Q: What does WC give for B2 CuY?
A: The DOS within ~0.2 eV of E<sub>F</sub> is 0.597 states/eV per atom and the average Fermi velocity is 5.729 10⁵ m/s.

Q: What does DFT (PBEsol) give for the (100) face of FeB-type TiSi (Pnma) (slab thickness = 6.5 Å) (remark: doubtful)?
A: The DOS within ~0.2 eV of E<sub>F</sub> is 0.582 states/eV per atom.

Q: What does WC give for Ni2B (I4/mcm)?
A: The DOS within ~0.2 eV of E<sub>F</sub> is 0.624 states/eV per atom.

Task: estimate the DFT-LDA result for the (100) face of Sn<sub>5</sub>Li<sub>2</sub> (P4/mbm) (slab thickness = 15.3 Å).
Answer: DOS within ~0.2 eV of E<sub>F</sub> 0.425 states/eV per atom

Q: What does r2SCAN meta-GGA give for the (11-20) surface of In2AlP2Sb (P-3m1) (5.7 Å film) (remark: doubtful)?
A: The DOS within ~0.2 eV of E<sub>F</sub> is 0.355 states/eV per atom.

Q: What does r2SCAN meta-GGA give for the (010) face of β-FeB (slab thickness = 8.8 Å)?
A: The DOS within ~0.2 eV of E<sub>F</sub> is 0.533 states/eV per atom, the spin polarization ratio near the Fermi energy is -46.85 % and the highest spin moment of any atom is 2.197 μB.

Task: estimate the DFT-LDA result for a thin film exposing the (110) face of GaZnNi<sub>2</sub> (thickness ~8 Å, In replacing the outermost Ga atoms).
Answer: DOS within ~0.2 eV of E<sub>F</sub> 0.520 states/eV per atom

Q: What does DFT (PBEsol) give for the (11-20) surface of TiMoC2 (R-3m) (9.1 Å film)?
A: The DOS within ~0.2 eV of E<sub>F</sub> is 0.425 states/eV per atom.

Q: What does DFT (PBEsol) give for Fe<sub>3</sub>C<sub>2</sub> (I4/mmm)?
A: The DOS within ~0.2 eV of E<sub>F</sub> is 0.965 states/eV per atom, the spin polarization ratio near the Fermi energy is -46.55 % and the highest spin moment of any atom is 2.082 μB.

Task: estimate the DFT (PBE) result for the (010) face of ZrHfCo<sub>4</sub>Si<sub>4</sub> (C2/m) (slab thickness = 3.7 Å).
Answer: DOS within ~0.2 eV of E<sub>F</sub> 0.884 states/eV per atom

Task: estimate the DFT (PBEsol) result for the (100) face of Cu<sub>4</sub>Co (C2/m) (slab thickness = 11.0 Å).
Answer: DOS within ~0.2 eV of E<sub>F</sub> 0.817 states/eV per atom, spin polarization ratio near the Fermi energy -55.97 % and highest spin moment of any atom 1.566 μB

Task: estimate the DFT (PBEsol) result for the (100) surface of NaMnSb (P4/nmm) (8.7 Å film) (remark: not the ground state).
Answer: DOS within ~0.2 eV of E<sub>F</sub> 0.735 states/eV per atom, spin polarization ratio near the Fermi energy 14.06 % and highest spin moment of any atom 3.218 μB

Q: What does DFT (PBEsol) give for the (111) face of bcc Fe (Im-3m) (slab thickness = 4.0 Å) (remark: doubtful)?
A: The DOS within ~0.2 eV of E<sub>F</sub> is 1.218 states/eV per atom.

Task: estimate the WC result for a 2D sheet of ZrTe<sub>2</sub> (P-3m1) (1 layer thick).
Answer: DOS within ~0.2 eV of E<sub>F</sub> 0.338 states/eV per atom

Task: estimate the r2SCAN meta-GGA result for the (100) face of Sn<sub>2</sub>TiZr (Pmn2<sub>1</sub>) (slab thickness = 4.2 Å).
Answer: DOS within ~0.2 eV of E<sub>F</sub> 0.677 states/eV per atom

Q: What does vdW-DF-C09 give for Ti2SiGe (Cmmm)?
A: The DOS within ~0.2 eV of E<sub>F</sub> is 0.571 states/eV per atom.

Task: estimate the DFT (PBEsol) result for the (100) surface of Li4Mg (C2/m) (13.7 Å film).
Answer: DOS within ~0.2 eV of E<sub>F</sub> 0.540 states/eV per atom

Q: What does SCAN give for NbC (F-43m)?
A: The DOS within ~0.2 eV of E<sub>F</sub> is 0.411 states/eV per atom and the average Fermi velocity is 6.168 10⁵ m/s.

Q: What does LDA (VWN) give for a 2D sheet of 1T-NbS<sub>2</sub> (thickness of 2 layers)?
A: The DOS within ~0.2 eV of E<sub>F</sub> is 0.583 states/eV per atom.

Task: estimate the WC result for the (110) face of FeSb<sub>2</sub> (Pnnm) (slab thickness = 8.6 Å) (remark: doubtful).
Answer: DOS within ~0.2 eV of E<sub>F</sub> 1.036 states/eV per atom

Task: estimate the r2SCAN meta-GGA result for TiNb<sub>2</sub>HfC<sub>4</sub> (C2/m).
Answer: DOS within ~0.2 eV of E<sub>F</sub> 0.302 states/eV per atom

Task: estimate the WC result for the (10-10) face of NbTiBa<sub>2</sub>S<sub>6</sub> (P-3m1) (slab thickness = 5.8 Å).
Answer: DOS within ~0.2 eV of E<sub>F</sub> 0.104 states/eV per atom

Task: estimate the DFT-LDA result for Mg<sub>2</sub>Li (R32).
Answer: DOS within ~0.2 eV of E<sub>F</sub> 0.446 states/eV per atom

Task: estimate the DFT (PBEsol) result for the (0001) face of SnPb<sub>3</sub> (P6<sub>3</sub>/mmc) (slab thickness = 11.3 Å).
Answer: DOS within ~0.2 eV of E<sub>F</sub> 0.548 states/eV per atom